Formula	System	Method	Remark	Minimum Mo(ads)-Mo(surf) bond distance [Å]	Minimum adsorbate–surface Mo–Si distance [Å]	Minimum adsorbate–surface F–Mo distance [Å]	Minimum adsorbate–surface F–Si distance [Å]	Maximum Mo-F bond length within the adsorbate [Å]
MoF₅ adsorbate on Si-terminated Mo₃Si(110) bearing 7.4 Cl atoms nm⁻²	1.35 nm² cell	rev-vdW-DF2	the layer rearranges into a higher form than its reference, and a lower one may exist; it may split as it lands	2.53	2.73	2.08	1.70	2.19